Simulation summary

| Formula | System | Theory | Remark | Result |
|---|---|---|---|---|
| SiH3SiH2 adsorbate on Rh(111) predosed with 1.3 hfac per square nanometre | 1.57 nm² cell, hfac: hexafluoroacetylacetonate | rev-vdW-DF2 | this method missed its lab check on clean surfaces | formation energy with SiH4(g) and H2(g) as reference states -2.64 eV |
| interstitial O near the interface of amorphous Al2O3 on amorphous InGaZnO4 | 1.5 Å into the amorphous InGaZnO4 from interface 2, bonded to 1 Al + 1 O at charge 0, bonded to 1 Al + 2 In at charge -2, Fermi level at the VBM of amorphous InGaZnO4, against O2 molecules | HSE06 | one site in one model; not checked against measurements | ΔE_f, charge state 0 1.26 eV |
| interstitial In near the interface of a-SiO2 on a-InGaZnO4 (interface model 2) | 0.6 Å into the amorphous SiO2 from interface 1, bonded to 6 O at charge +3, bonded to 6 O at charge +1, Fermi level at the VBM of amorphous InGaZnO4, against tetragonal In | HISS | one site in one model; a hybrid's energy for a metal is a doubtful reference; not checked against measurements | ΔE_f, charge state +2 -5.06 eV; ΔE_f, charge state +1 -2.76 eV |
| SiH2CH3 on silicon-terminated tetragonal MoSi2(112) with a pre-existing (CH3)3CN coverage of 2.4 per nm² | surface cell area 1.65 nm² | RPBE//rev-vdW-DF2 | the same calculation in rev-vdW-DF2 missed its lab check on clean surfaces | formation energy w.r.t. CH4(g) + SiH4(g) + H2(g) 0.92 eV |
| NH2NH_ads on platinum (111) | - | optB88-vdW//rev-vdW-DF2 | the same calculation in rev-vdW-DF2 missed its lab check | formation energy with NH3(g) and H2(g) as reference states 0.85 eV |
| N vacancy near the SiO2/polar-Al0.25Ga0.75N interfaces | 5.8 Å into the Al0.25Ga0.75N from interface 2, the N face, (000-1), of Al0.25Ga0.75N against SiO2, at a site bonded to 2 Al + 2 Ga, Fermi level at the VBM of Al0.25Ga0.75N, against N2 molecules | r2SCAN | one site in one model; includes a wider rearrangement of the stack; not converged with the cell's size; an unsure charge correction; not checked against measurements | ΔE_f, charge state +3 1.86 eV |
| Ti(N(CH3)2)3Cp adsorbed on Si-terminated C54-TiSi2(111) precovered with 7.7 CH3 per nm² | surface cell area 1.82 nm² | optB88-vdW//rev-vdW-DF2 | the same calculation in rev-vdW-DF2 missed its lab check on clean surfaces | formation energy E_f with respect to Ti(N(CH3)2)3Cp(g) -0.90 eV |
| SiH3SiH2* on Mo(110) with C5H5 preadsorbed at 2.3 nm⁻² | surface cell area 1.75 nm² | optB88-vdW//rev-vdW-DF2 | the same calculation in rev-vdW-DF2 missed its lab check on clean surfaces; an adsorbate has partly split; an adsorbed state may be short-lived | formation energy with SiH4(g) and H2(g) as reference states -3.32 eV |
| adsorbed SiHI2 on the silicon-terminated (10-12) surface of TaSi2 already bearing 7.9 CH3 per square nanometer | surface cell area 1.53 nm² | optB88-vdW//rev-vdW-DF2 | the same calculation in rev-vdW-DF2 missed its lab check on clean surfaces; the surface itself rearranges; the layer has a lower arrangement that the search missed | formation energy w.r.t. HI(g) + SiH4(g) + H2(g) -2.12 eV |
| vacant O site near the junction of GeO2 with the (111) surface of Ge | 4.7 Å into a-GeO2 from interface 1, 2 Ge neighbors (E_F = E_VBM of Ge, μ set by O2 molecules) | HSE06 | one site in one model; not checked against measurements | ΔE_f, charge state +2 4.81 eV; ΔE_f, charge state +1 4.63 eV; ΔE_f, charge state 0 2.98 eV |
| CH2OH on the Ru(0001) surface at a 2,4-dimethylpentadienyl precoverage of 1.3 nm⁻² | 1.59 nm² cell, dmpd: 2,4-dimethylpentadienyl | optB88-vdW//rev-vdW-DF2 | the same calculation in rev-vdW-DF2 missed its lab check on clean surfaces | formation energy w.r.t. CH4(g) + H2O(g) + H2(g) 0.81 eV |
| interstitial N2 in a-InGaZnO with In:Ga:Zn = 2:1:1 | at a site beside a void where it rests at charge 0 as an N2 molecule, with N bonded to In at 2.51 Å, and N bonded to Zn at 2.38 Å, In at 2.62 Å, Fermi level at the conduction band minimum, against N2 gas | r2SCAN | a learned potential made the glass; not checked against measurements; without dispersion; one site in one model | ΔE_f (charge 0) 1.15 eV |
| ring-closed CH(Si)CHCHCHCH adsorbed on the silicon-terminated (110) face of Mo5Si3 | - | r2SCAN+rVV10//rev-vdW-DF2 | the same calculation in rev-vdW-DF2 missed its lab check; some starts fell apart, so it may be short-lived | formation energy w.r.t. SiH4(g) + CH4(g) + H2(g) 5.44 eV |
| CHCC(O)O adsorbed on Ir(100) | - | r2SCAN+rVV10//rev-vdW-DF2 | the same calculation in rev-vdW-DF2 missed its lab check | formation energy w.r.t. CH4(g) + H2O(g) + H2(g) 3.94 eV |
| Ru(chd) adsorbed on Ru/Si-terminated CsCl-type RuSi(110) precovered with 14.4 Si per nm² | 0.97 nm² cell, chd: 1,3-cyclohexadiene | optB88-vdW//rev-vdW-DF2 | the same calculation in rev-vdW-DF2 missed its lab check on clean surfaces; the surface itself rearranges | formation energy referenced to solid Ru and gas-phase CH4 and H2 4.61 eV; adsorption energy relative to that on the clean surface (positive = destabilized) -1.16 eV |
| cyclopentadienyl complex Al(CH3CH(CH2)CH3)2Cp adsorbed on the Al-terminated (10-11) surface of Ni2Al3 | - | RPBE//rev-vdW-DF2 | the same calculation in rev-vdW-DF2 missed its lab check; an adsorbate's ring lies on the surface, and has nearly left its metal | formation energy E_f with respect to Al(CH3CH(CH2)CH3)2Cp(g) -0.12 eV; formation energy referenced to solid Al and gas-phase CH4 and H2 12.74 eV |